First-principles data

formula, symmetry, functional, result
SnGeBi2S5, R3m, rVV10, C44 11.62 GPa; Poisson's ratio (Voigt–Reuss–Hill average) 0.321
Zr3C2N, "I4/mmm, No. 139", SevenNet-l3i5 (machine-learned potential), C44 125.4 GPa; Poisson's ratio (Voigt–Reuss–Hill average) 0.251; longitudinal acoustic velocity (polycrystalline average) 7.959 km/s; transverse acoustic velocity vT in polycrystalline form 4.590 km/s; Debye temperature derived from elastic moduli 646.7 K